First-principles data

* CaNi5 (space group P6/mmm): r2SCAN shear modulus G 72 GPa, modulus of elasticity in tension 184 GPa
* RaS (space group No. 225): LDA TD-DFT reflectivity R at λ = 58.4 nm 15.8 %, TD-DFT reflectivity R at λ = 30.4 nm 0.22 %, TD-DFT optical penetration depth δp at λ = 58.4 nm 7.7 nm, TD-DFT optical penetration depth δp at λ = 30.4 nm 128.2 nm